Computed values

crystal; symmetry; case; theory; remark; density of states N(E) averaged over approximately EF ± 0.4 eV [states/eV per atom]
Co4AsSb3; #25; substitutional Bi on the Sb site (site 2 of 3), 1 in 12; HISS; doubtful: the cells may be in different spin or electronic states, so their differences needn't come from the stated change; 0.420